First-principles data

Al₂FeMn (I4/mmm, No. 139) by r2SCAN (remark: metallic, and in good metals electrons carry most of the heat) → bulk over shear modulus 1.70, longitudinal sound speed 6.44 km/s, transverse sound speed 3.70 km/s, mean sound speed 4.11 km/s, Debye temperature 515 K, minimum lattice thermal conductivity 1.4 W/(m K)
Li₂TeCl₆ (P3̄1m, No. 162) by r2SCAN+rVV10 → bulk over shear modulus 1.69, longitudinal sound speed 3.27 km/s, transverse sound speed 1.88 km/s, mean sound speed 2.09 km/s, Debye temperature 219 K, minimum lattice thermal conductivity 0.48 W/(m K)
Sc2Ni2Rh4C (I4/mmm) by r2SCAN (remark: metallic, and in good metals electrons carry most of the heat) → bulk over shear modulus 2.36, longitudinal sound speed 6.02 km/s, transverse sound speed 3.13 km/s, mean sound speed 3.51 km/s, Debye temperature 442 K, minimum lattice thermal conductivity 1.2 W/(m K)
Ag₂PtPdBa₈ (P2/m, No. 10) by r2SCAN (remark: metallic, and in good metals electrons carry most of the heat) → bulk over shear modulus 2.23, longitudinal sound speed 2.36 km/s, transverse sound speed 1.25 km/s, mean sound speed 1.40 km/s, Debye temperature 115 K, minimum lattice thermal conductivity 0.21 W/(m K)